Calculated properties

| Crystal | Space group | Case | Functional | Cleavage energy [J/m2] |
|---|---|---|---|---|
| SiTe | Cmc21 | 2D slab, thickness of 2 layers | LDA | 0.27 |
| SnPt3S4Se4 | Cm | 2D slab, thickness of 2 layers | PET-OMat-S+D3(BJ) (machine-learned potential) | 0.45 |
| LuSbI6 | C2 | sheet, 2 layers | rVV10 | 0.26 |
| NbMoSe3Te | Pmn21 | 2D slab, layer count 1 | r²SCAN+D3(BJ) | 0.48 |
| InGaSeTe | P63mc | 2D slab, thickness of 3 layers | r²SCAN+D3(BJ) | 0.28 |
| ZrTeS4 | P2/m | 2D slab, layer count 1 | rVV10 | 0.35 |
| Ta3CSe3 | R-3 | 2D slab, layer count 1 | rVV10 | 0.50 |
| NbTeSeI2 | C2/m | 2D slab, thickness of 2 layers | r²SCAN+D3(BJ) | 0.27 |
| GeBiTe3 | P-31m | 2D slab, thickness of 3 layers | r²SCAN+D3(BJ)-ATM | 0.24 |
| NiO2 | R-3m | 2D slab, thickness of 3 layers | LDA | 0.28 |
| GaS | C2/m | sheet, 1 layer | rVV10 | 0.33 |
| ScOCl | Pmmn | 2D slab, thickness of 2 layers | LDA | 0.16 |
| VSe2 | R3m | 2D slab, layer count 1 | rVV10 | 0.44 |
| HfZrSnSe6 | R3 | sheet, 1 layer | HSE06+D3 | 0.22 |
| IrNi3Se8 | P-3m1 | 2D slab, thickness of 3 layers | r²SCAN+D3(BJ) | 0.66 |
| As2Se3 | P-3m1 | sheet, 3 layers | HSE06+D3 | 0.25 |
| ZrSn2S6 | P-31m | 2D slab, thickness of 2 layers | HSE06+D3 | 0.22 |
| ScHfTe4 | P2/m | 2D slab, thickness of 3 layers | rVV10 | 0.48 |
| InAlSe3 | R3m | 2D slab, thickness of 2 layers | LDA | 0.28 |
| ZrPt2S2Se4 | Cm | 2D slab, thickness of 2 layers | rVV10 | 0.46 |
| ordered Hf0.5Zr0.5S2 | C2/c | 2D slab, layer count 1 | rVV10 | 0.37 |
| 3R-Lu2CCl2 | - | 2D slab, layer count 1 | HSE06+D3 | 0.20 |
| As5P | Aem2 | 2D slab, thickness of 2 layers | LDA | 0.47 |
| Bi2S2Se | R-3m | 2D slab, layer count 1 | r²SCAN+D3(BJ) | 0.30 |